Task: estimate the HISS result for one Cl atom replacing one O atom in a-InGaZnO4 (mean over sites) (remark: a learned potential made the glass; not checked against measurements; a lower hop is often missed; one hop doesn't show how mobile it is).
Answer: lowest single-hop barrier (charge +1, Cl moves to another place) 1.98 eV

Q: What does r2SCAN meta-GGA give for a H2 molecule at an interstitial site in amorphous InGaZnO with an In:Ga:Zn ratio of 2:2:1 (mean over sites beside voids) (remark: a learned potential made the glass; not checked against measurements)?
A: The lowest single-hop barrier (charge 0, H2 moves to another place) is 0.62 eV.

Task: estimate the HISS result for H_i defect in amorphous In-Si-Zn oxide, cation ratio In:Si:Zn = 3:1:2 (mean over sites) (remark: a learned potential made the glass; not checked against measurements).
Answer: lowest single-hop barrier (charge +1, the proton moves to another O) 0.77 eV

Task: estimate the HSE06 hybrid DFT result for O vacancy in amorphous In–La–O with a cation ratio In:La of 5:1 (mean over 3 sites with 4 In around the O site) (remark: a learned potential made the glass; not checked against measurements).
Answer: lowest single-hop barrier (charge +2, the vacancy moves) 0.57 eV

Task: estimate the HSE06 (relaxed in HSE06) result for F_i defect in amorphous In-Zn oxide, cation ratio In:Zn = 1:5 (mean over sites) (remark: a learned potential made the glass; not checked against measurements; a lower hop is often missed; one hop doesn't show how mobile it is).
Answer: lowest single-hop barrier (charge -1, F moves to another place) 0.97 eV

Q: What does HSE06 (relaxed in HSE06) give for Cl_i defect in amorphous In-Ga-Zn oxide, cation ratio In:Ga:Zn = 1:3:2 (mean over sites) (remark: a learned potential made the glass; not checked against measurements; a lower hop is often missed; one hop doesn't show how mobile it is)?
A: The lowest single-hop barrier (charge -1, Cl moves to another place) is 1.34 eV.

Q: What does HISS give for F_i defect in amorphous In-Ga-Zn oxide, cation ratio In:Ga:Zn = 10:1:1 (mean over sites) (remark: a learned potential made the glass; not checked against measurements; a lower hop is often missed; one hop doesn't show how mobile it is; the sites that gave a value needn't be typical)?
A: The lowest single-hop barrier (charge -1, F moves to another place) is 1.24 eV.

Q: What does r2SCAN meta-GGA give for an O vacancy holding one H in amorphous In-Ga-Sn-Zn oxide (In:Ga:Sn:Zn = 2:1:1:2) (mean over sites) (remark: a learned potential made the glass; not checked against measurements; in r2SCAN it would probably ionise first at some sites)?
A: The lowest single-hop barrier (charge +1, from H on metal to a hydroxyl) is 1.26 eV.

Q: What does HSE06 hybrid DFT give for F-doped amorphous In-Ga-O (one F_O, In:Ga = 3:1) (mean over 3 sites with 3 In + 1 Ga around the defect's anion) (remark: a learned potential made the glass; not checked against measurements; a lower hop is often missed; one hop doesn't show how mobile it is)?
A: The lowest single-hop barrier (charge +1, F moves to another place) is 1.22 eV.

Task: estimate the HSE06 hybrid DFT result for a substitutional H on an O site in amorphous indium tungsten oxide (In/W = 14/1) (mean over sites) (remark: a learned potential made the glass; not checked against measurements; only 4 of 12 sites gave a value; in r2SCAN it would probably ionise first at some sites).
Answer: lowest single-hop barrier (charge +1, the O about the H rearrange) 0.49 eV

Task: estimate the HSE06 hybrid DFT result for O vacancy in amorphous In–Zn–O with a cation ratio In:Zn of 1:1 (mean over 5 sites with 3 In + 1 Zn around the O site) (remark: a learned potential made the glass; not checked against measurements).
Answer: lowest single-hop barrier (charge +2, the vacancy moves) 0.56 eV

Task: estimate the HSE06 hybrid DFT result for H_i defect in amorphous Sn-Zn oxide, cation ratio Sn:Zn = 2:1 (mean over 4 sites with 1 Sn around the site) (remark: a learned potential made the glass; not checked against measurements; in r2SCAN it would probably ionise first at most sites; a larger cell would probably lower r2SCAN's barrier at some sites).
Answer: lowest single-hop barrier (charge -1, H moves among the metals) 0.82 eV

Task: estimate the HSE06 hybrid DFT result for V_O defect in amorphous Ga-Sn-Zn oxide, Ga/Sn/Zn = 1/2/4 (mean over 4 sites with 1 Sn + 3 Zn around the O site) (remark: a learned potential made the glass; not checked against measurements).
Answer: lowest single-hop barrier (charge +2, the vacancy moves) 0.62 eV

Q: What does HISS give for interstitial Cl in amorphous In-Zn oxide (In:Zn = 1:3) (mean over sites) (remark: a learned potential made the glass; not checked against measurements; a lower hop is often missed; one hop doesn't show how mobile it is)?
A: The lowest single-hop barrier (charge -1, Cl moves to another place) is 1.34 eV.

Task: estimate the r2SCAN meta-GGA result for Cl-doped amorphous In-Zn-O (one Cl_O, In:Zn = 1:2) (mean over sites) (remark: a learned potential made the glass; not checked against measurements; a lower hop is often missed; one hop doesn't show how mobile it is).
Answer: lowest single-hop barrier (charge +1, Cl moves to another place) 1.90 eV

Q: What does HSE06 hybrid DFT give for an O vacancy in amorphous In-Ga-Mg oxide (In:Ga:Mg = 1:1:1) (mean over 3 sites with 1 In + 2 Ga + 1 Mg around the O site) (remark: a learned potential made the glass; not checked against measurements)?
A: The lowest single-hop barrier (charge +2, the vacancy moves) is 0.74 eV.